Relaxed structures from a DFT study of the In vacancy at the In core of the 90° Shockley partial in InP (F-43m)

They can include metastable forms and reference structures, such as a clean host or a free molecule. Learned potentials proposed many of the starting structures, and made any amorphous part.

The defect in the dipole's cell (In287P288, charge +1), relaxed in r2SCAN:
575
Lattice="20.4103 -20.5032 0.021 22.9027 20.5032 -0.0398 0 0 16.707" pbc="T T T"
P 11.422 -10.676 0.021
P 21.133 -7.255 0.001
P 28.305 -7.26 0.001
In 8.977 -6.375 0.012
In 23.541 -6.392 -0.001
In 30.705 -6.423 0.023
P 30.78 -3.858 0.007
P 37.7 -3.92 -0.004
P 8.911 -3.797 0.01
In 3.992 -2.991 0.005
P 3.64 -0.437 0.021
P 36.888 2.938 -0.011
P 8.003 3.023 -0.005
P 22.029 2.982 -0.015
In 10.354 3.949 -0.002
In 17.215 3.867 -0.008
In 24.449 3.856 -0.017
P 17.422 6.423 0.002
P 24.586 6.415 -0.009
P 31.881 6.353 0.036
In 34.306 7.243 -0.009
In 12.709 7.274 -0.01
In 19.812 7.265 -0.006
In 27.007 7.26 -0.003
P 12.662 9.811 -0.007
P 19.841 9.825 0.001
P 27.056 9.827 -0.009
In 15.057 10.647 0.035
In 22.235 10.689 -0.011
In 29.476 10.681 0.004
P 22.193 13.252 -0.018
P 29.46 13.254 -0.018
In 17.4 14.035 -0.005
In 24.598 14.103 -0.024
In 8.432 0.5 0.069
In 31.857 3.773 0.109
P 15.012 13.193 0.088
In 33.184 -3.081 0.287
P 33.932 -0.609 0.898
P 36.008 -0.623 1.736
P 15.429 -0.234 1.86
In 12.683 -6.332 2.049
P 12.776 -3.76 1.986
In 15.261 -2.767 2.048
P 30.033 -0.495 2.002
P 22.874 -0.421 2.039
In 17.915 0.441 2.015
In 25.326 0.444 1.984
In 40.878 0.452 2.019
In 11.959 0.642 1.969
In 13.966 3.913 1.972
In 9.08 7.309 2.049
In 23.24 17.514 2.04
P 22.888 20.065 2.008
P 17.646 -17.504 2.08
In 20.056 -16.644 2.083
P 19.925 -14.092 2.086
P 27.102 -14.045 2.07
In 15.034 -13.266 2.095
In 22.329 -13.234 2.085
P 15.04 -10.687 2.093
P 22.291 -10.68 2.084
P 29.458 -10.66 2.085
In 31.872 -9.883 2.093
In 10.213 -9.783 2.113
In 17.463 -9.808 2.091
In 24.688 -9.814 2.086
P 24.719 -7.262 2.084
P 31.849 -7.348 2.094
P 10.235 -7.194 2.102
P 17.509 -7.241 2.089
In 19.936 -6.386 2.088
In 27.118 -6.415 2.083
P 27.219 -3.859 2.073
P 5.251 -3.816 2.102
P 20.072 -3.829 2.086
In 36.516 -3.135 2.099
In 22.496 -2.964 2.074
In 29.615 -3.036 2.091
In 7.675 -2.928 2.127
In 4.863 0.442 2.104
P 4.43 2.98 2.066
P 18.439 2.978 2.057
P 25.681 2.988 2.056
P 11.52 3.116 2.083
In 35.546 3.717 2.076
In 20.835 3.837 2.068
In 28.14 3.816 2.068
In 6.78 3.921 2.059
P 35.512 6.313 2.065
P 20.988 6.4 2.082
P 28.233 6.385 2.077
P 13.865 6.456 2.089
In 30.668 7.226 2.127
In 16.26 7.278 2.088
In 23.387 7.271 2.08
P 16.253 9.823 2.117
P 23.436 9.835 2.079
P 30.703 9.81 2.092
In 18.645 10.669 2.09
In 25.846 10.691 2.078
P 18.594 13.223 2.091
P 25.822 13.259 2.067
In 20.98 14.09 2.072
In 28.239 14.118 2.074
P 20.853 16.649 2.051
In 34.23 -6.527 2.223
P 7.341 -0.369 2.195
P 33.031 2.882 2.246
P 34.166 -3.99 2.41
In 32.338 0.416 2.644
P 39.585 -0.432 4.037
In 28.8 0.425 4.033
In 37.096 0.43 3.983
In 11.617 -2.974 4.122
P 12.432 -0.527 4.129
P 3.576 -0.445 4.125
P 19.192 -0.393 4.125
P 26.408 -0.437 4.119
In 1.162 0.438 4.124
In 21.659 0.438 4.128
P 22.045 2.983 4.147
P 36.861 2.972 4.143
P 7.913 3.108 4.149
In 24.468 3.845 4.144
In 39.302 3.842 4.122
P 10.272 6.506 4.136
P 24.451 16.65 4.133
In 19.646 17.529 4.126
P 21.247 -17.517 4.172
In 23.641 -16.652 4.174
P 16.285 -14.103 4.177
P 23.519 -14.102 4.175
In 18.704 -13.239 4.172
In 25.908 -13.235 4.174
P 11.425 -10.692 4.191
P 18.68 -10.68 4.171
P 25.859 -10.689 4.175
In 28.252 -9.853 4.173
In 13.84 -9.781 4.177
In 21.093 -9.821 4.173
P 21.135 -7.264 4.169
P 28.248 -7.316 4.176
P 13.868 -7.199 4.168
In 30.662 -6.583 4.187
In 23.54 -6.397 4.17
In 9.027 -6.276 4.192
In 16.308 -6.337 4.167
P 30.637 -4.061 4.164
P 37.71 -3.896 4.199
P 16.402 -3.77 4.154
P 23.671 -3.841 4.16
P 9.05 -3.664 4.199
In 3.95 -2.993 4.173
In 26.076 -2.985 4.158
In 18.867 -2.94 4.165
In 14.86 0.407 4.21
P 29.342 2.943 4.178
P 14.941 2.991 4.154
In 17.329 3.844 4.163
In 10.294 3.977 4.173
P 31.876 6.344 4.239
P 17.413 6.404 4.182
P 24.601 6.411 4.159
In 34.309 7.225 4.16
In 12.681 7.293 4.164
In 19.806 7.255 4.17
In 27.02 7.267 4.162
P 12.652 9.833 4.175
P 19.833 9.813 4.176
P 27.074 9.839 4.161
In 15.06 10.627 4.212
In 22.227 10.678 4.167
In 29.496 10.71 4.172
P 22.182 13.238 4.159
P 29.506 13.295 4.156
In 17.4 14.05 4.185
In 24.583 14.091 4.152
In 31.84 3.765 4.328
P 15.031 13.165 4.264
In 8.407 0.592 4.371
In 32.921 -3.115 4.488
P 32.238 -0.628 5.126
In 10.852 0.597 5.741
P 30.156 -0.627 5.945
P 36.132 -0.496 6.13
In 40.827 0.436 6.132
P 17.522 -7.243 6.244
P 20.083 -3.831 6.239
In 29.575 -3.122 6.237
In 22.507 -2.965 6.249
P 22.867 -0.42 6.222
In 25.292 0.457 6.226
P 11.458 3.045 6.211
P 25.662 2.999 6.244
In 20.889 3.841 6.248
In 28.106 3.844 6.238
In 6.761 3.903 6.245
In 13.849 3.889 6.235
P 13.843 6.437 6.248
In 9.07 7.308 6.228
In 23.399 7.263 6.249
In 25.842 10.671 6.249
P 25.802 13.234 6.239
In 20.976 14.095 6.244
In 28.216 14.084 6.236
P 20.839 16.656 6.22
In 23.226 17.519 6.216
P 22.863 20.072 6.162
P 17.614 -17.515 6.256
In 20.03 -16.654 6.258
P 19.912 -14.099 6.265
P 27.093 -14.056 6.275
In 15.078 -13.225 6.269
In 22.318 -13.242 6.264
P 15.058 -10.658 6.264
P 22.281 -10.686 6.266
P 29.454 -10.657 6.264
In 31.864 -9.864 6.285
In 10.217 -9.792 6.277
In 17.482 -9.804 6.258
In 24.679 -9.823 6.264
P 24.705 -7.271 6.263
P 31.848 -7.326 6.298
P 10.235 -7.205 6.273
In 19.946 -6.388 6.254
In 27.106 -6.442 6.269
In 12.677 -6.329 6.28
P 5.2 -3.861 6.253
P 27.182 -3.89 6.261
P 12.743 -3.746 6.301
In 36.511 -3.044 6.272
In 7.605 -2.945 6.254
In 15.256 -2.926 6.291
P 6.991 -0.448 6.253
In 4.629 0.431 6.26
In 18.132 0.432 6.306
P 4.395 2.986 6.25
P 18.488 2.979 6.259
In 35.643 3.84 6.275
P 20.997 6.403 6.257
P 28.222 6.405 6.258
P 35.562 6.399 6.25
In 30.655 7.249 6.303
In 16.244 7.259 6.27
P 16.246 9.808 6.299
P 23.433 9.825 6.253
P 30.699 9.824 6.266
In 18.64 10.654 6.264
P 18.597 13.206 6.264
In 34.24 -6.517 6.366
P 33.22 2.94 6.427
P 34.192 -3.974 6.482
P 15.679 -0.393 6.452
In 33.844 0.464 6.814
P 10.543 -0.455 8.079
P 26.593 -0.423 8.248
In 29.089 0.436 8.187
In 37.371 0.404 8.167
P 16.476 -3.852 8.345
P 8.859 -3.84 8.343
P 23.678 -3.827 8.342
In 3.956 -3.007 8.344
In 26.085 -2.954 8.34
In 11.278 -2.928 8.281
P 39.767 -0.447 8.277
In 1.091 0.431 8.332
In 8.172 0.427 8.306
In 21.739 0.44 8.334
P 36.888 2.936 8.344
P 7.951 2.99 8.308
P 22.059 2.988 8.346
P 29.375 2.974 8.307
P 15.008 3.117 8.345
In 10.297 3.943 8.269
In 17.392 3.903 8.349
In 24.475 3.859 8.34
In 39.303 3.852 8.322
P 24.592 6.416 8.346
P 10.261 6.475 8.307
In 34.306 7.237 8.343
In 12.669 7.277 8.328
In 19.833 7.282 8.348
P 12.653 9.814 8.341
P 27.051 9.817 8.344
In 22.235 10.688 8.341
P 22.181 13.248 8.335
P 29.44 13.229 8.332
In 17.398 14.034 8.348
In 24.584 14.092 8.326
P 24.45 16.651 8.308
In 19.646 17.498 8.318
P 21.232 -17.517 8.352
In 23.623 -16.646 8.351
P 16.289 -14.093 8.361
P 23.52 -14.092 8.357
In 18.708 -13.232 8.357
In 25.904 -13.198 8.351
P 11.421 -10.683 8.372
P 18.678 -10.672 8.354
P 25.88 -10.652 8.355
In 13.844 -9.806 8.36
In 21.091 -9.813 8.354
In 28.283 -9.813 8.357
P 21.131 -7.253 8.35
P 28.304 -7.26 8.359
P 13.894 -7.234 8.35
In 8.953 -6.401 8.358
In 16.339 -6.403 8.351
In 23.54 -6.388 8.351
In 30.703 -6.424 8.376
P 30.78 -3.858 8.361
P 37.699 -3.92 8.35
In 18.922 -2.987 8.35
P 3.511 -0.464 8.361
P 19.334 -0.451 8.361
P 17.44 6.447 8.36
P 31.88 6.351 8.388
In 27.012 7.254 8.351
P 19.84 9.834 8.356
In 15.05 10.643 8.385
In 29.47 10.664 8.357
P 15.01 13.19 8.441
In 14.554 0.61 8.541
In 31.856 3.771 8.461
In 33.184 -3.081 8.64
P 33.934 -0.609 9.251
In 12.05 0.663 9.787
P 36.009 -0.624 10.092
P 12.737 -3.695 10.323
In 25.352 0.446 10.35
P 11.466 3.093 10.336
P 17.643 -17.506 10.442
In 20.051 -16.642 10.447
P 19.922 -14.09 10.446
P 27.1 -14.064 10.431
In 22.325 -13.232 10.445
P 15.041 -10.693 10.45
P 22.289 -10.677 10.442
P 29.457 -10.68 10.442
In 31.865 -9.886 10.445
In 17.468 -9.824 10.448
In 24.687 -9.812 10.443
P 31.846 -7.351 10.447
P 24.717 -7.258 10.439
P 10.239 -7.196 10.444
In 19.942 -6.398 10.447
In 27.117 -6.414 10.44
In 12.673 -6.289 10.402
P 5.207 -3.85 10.446
P 27.216 -3.856 10.428
In 15.286 -2.951 10.419
In 22.51 -2.963 10.433
In 29.613 -3.036 10.444
P 7.141 -0.474 10.445
P 30.026 -0.493 10.355
P 22.909 -0.421 10.424
In 4.689 0.432 10.422
In 40.871 0.449 10.395
P 4.413 2.982 10.419
P 18.489 2.983 10.443
P 25.69 2.991 10.42
In 35.544 3.715 10.43
In 20.886 3.848 10.441
In 28.147 3.818 10.426
In 6.774 3.902 10.358
In 13.84 3.985 10.416
P 35.51 6.311 10.42
P 20.997 6.408 10.439
P 28.236 6.386 10.434
P 13.852 6.51 10.434
In 9.084 7.285 10.403
In 23.396 7.271 10.436
P 23.432 9.833 10.433
P 30.706 9.809 10.446
In 18.644 10.671 10.447
In 25.841 10.68 10.431
P 18.592 13.224 10.446
P 25.804 13.244 10.419
In 20.978 14.09 10.428
In 28.219 14.088 10.421
P 20.848 16.648 10.409
In 23.234 17.512 10.4
P 22.88 20.064 10.408
In 15.033 -13.271 10.451
In 10.218 -9.785 10.464
P 17.518 -7.261 10.455
P 20.088 -3.84 10.453
In 36.516 -3.137 10.454
In 7.64 -3.025 10.467
P 15.842 -0.452 10.459
In 18.234 0.428 10.477
In 30.671 7.226 10.482
In 16.263 7.283 10.451
P 16.252 9.826 10.468
In 34.227 -6.529 10.575
P 33.029 2.882 10.6
P 34.165 -3.992 10.763
In 32.335 0.416 10.995
P 12.061 -0.354 12.271
In 37.093 0.43 12.342
P 39.581 -0.434 12.408
In 28.805 0.426 12.394
P 21.259 -17.517 12.534
In 23.652 -16.651 12.538
P 16.284 -14.105 12.533
P 23.521 -14.103 12.535
In 18.702 -13.24 12.533
In 25.91 -13.24 12.53
P 11.423 -10.688 12.546
P 18.679 -10.682 12.535
P 25.862 -10.694 12.53
In 28.258 -9.864 12.531
In 13.836 -9.773 12.526
In 21.091 -9.822 12.531
P 21.136 -7.266 12.532
P 28.249 -7.325 12.53
P 13.867 -7.188 12.508
In 30.661 -6.585 12.542
In 16.317 -6.358 12.54
In 23.539 -6.395 12.527
In 9.03 -6.302 12.536
P 30.636 -4.063 12.517
P 23.673 -3.84 12.523
P 9.06 -3.692 12.521
In 3.957 -3.004 12.532
In 18.882 -2.951 12.531
In 26.077 -2.982 12.516
In 11.607 -2.883 12.485
P 26.415 -0.434 12.491
In 1.179 0.437 12.52
In 14.691 0.382 12.549
In 21.719 0.436 12.54
In 7.92 0.656 12.514
P 29.344 2.944 12.537
P 14.894 2.98 12.491
P 22.054 2.985 12.53
P 36.859 2.972 12.499
P 7.964 3.138 12.497
In 17.297 3.825 12.529
In 24.474 3.848 12.512
In 39.3 3.84 12.482
In 10.39 3.921 12.451
P 17.404 6.393 12.535
P 24.603 6.413 12.519
P 10.277 6.459 12.494
In 19.799 7.249 12.527
In 34.309 7.227 12.515
In 12.675 7.299 12.53
In 27.022 7.267 12.519
P 12.645 9.837 12.531
P 19.831 9.809 12.529
P 27.073 9.839 12.516
In 22.226 10.676 12.523
In 29.496 10.707 12.526
P 22.182 13.238 12.515
P 29.503 13.291 12.505
In 17.399 14.05 12.541
In 24.584 14.089 12.508
P 24.456 16.651 12.491
In 19.646 17.529 12.485
P 37.71 -3.896 12.555
P 16.423 -3.802 12.552
P 3.612 -0.446 12.552
P 19.277 -0.415 12.622
P 31.877 6.346 12.595
In 15.056 10.626 12.564
P 15.029 13.165 12.617
In 31.841 3.766 12.684
In 32.921 -3.116 12.842
P 32.239 -0.629 13.478
P 30.159 -0.629 14.302
P 36.124 -0.498 14.485
In 40.837 0.438 14.497
In 11.704 0.697 14.504
P 22.878 20.073 14.544
P 17.622 -17.513 14.612
In 20.039 -16.655 14.618
P 19.913 -14.1 14.623
P 27.114 -14.057 14.627
In 15.075 -13.221 14.621
In 22.318 -13.242 14.623
P 15.056 -10.655 14.611
P 22.282 -10.687 14.621
P 29.464 -10.677 14.619
In 31.868 -9.865 14.648
In 10.219 -9.785 14.635
In 17.479 -9.799 14.621
In 24.679 -9.822 14.615
P 24.706 -7.272 14.617
P 10.24 -7.195 14.628
P 17.522 -7.241 14.621
In 19.946 -6.388 14.617
In 27.107 -6.444 14.62
In 12.681 -6.305 14.615
P 27.183 -3.892 14.615
P 5.24 -3.835 14.612
P 20.082 -3.836 14.614
P 12.765 -3.721 14.617
In 29.576 -3.123 14.591
In 7.675 -3.003 14.592
In 22.503 -2.969 14.613
In 36.509 -3.045 14.626
In 15.265 -2.776 14.633
P 22.884 -0.428 14.631
In 4.784 0.435 14.641
In 25.301 0.457 14.605
P 4.448 2.981 14.602
P 18.425 2.966 14.629
P 25.665 2.999 14.609
P 11.523 3.173 14.59
In 20.827 3.828 14.608
In 28.107 3.847 14.597
In 35.641 3.842 14.63
In 6.803 3.911 14.641
P 20.986 6.393 14.612
P 28.223 6.408 14.615
P 35.561 6.402 14.605
P 13.863 6.451 14.599
In 9.101 7.284 14.594
In 16.256 7.28 14.628
In 23.388 7.261 14.604
P 23.435 9.826 14.608
P 30.701 9.83 14.622
In 18.648 10.66 14.619
In 25.846 10.68 14.604
P 18.603 13.212 14.618
P 25.817 13.248 14.594
In 20.982 14.099 14.6
In 28.234 14.098 14.591
P 20.849 16.659 14.576
In 23.238 17.521 14.577
P 31.848 -7.328 14.653
In 34.24 -6.519 14.72
P 7.282 -0.433 14.674
In 17.884 0.426 14.655
In 13.996 3.906 14.695
In 30.656 7.254 14.659
P 16.252 9.824 14.65
P 34.191 -3.976 14.836
P 33.219 2.941 14.782
P 15.389 -0.251 14.87
In 33.84 0.465 15.168
In 29.095 0.435 16.544
In 37.365 0.407 16.517
P 10.915 -0.424 16.626
P 26.604 -0.428 16.613
P 39.757 -0.45 16.625
P 21.259 -17.518 16.7
In 23.653 -16.653 16.71
P 16.287 -14.09 16.712
P 23.531 -14.098 16.705
In 18.706 -13.23 16.712
In 25.908 -13.194 16.702
P 18.677 -10.671 16.711
P 25.883 -10.649 16.701
In 13.847 -9.798 16.706
In 21.09 -9.813 16.709
In 28.286 -9.811 16.703
P 13.895 -7.228 16.685
In 16.324 -6.341 16.704
P 16.435 -3.79 16.698
P 23.68 -3.834 16.701
In 11.375 -3.001 16.662
In 18.882 -2.96 16.699
In 26.085 -2.958 16.695
P 19.205 -0.42 16.689
In 1.178 0.435 16.678
In 21.634 0.439 16.684
P 14.965 2.761 16.693
P 29.377 2.974 16.662
In 39.303 3.855 16.673
P 10.295 6.478 16.686
P 24.481 16.666 16.662
In 19.647 17.498 16.671
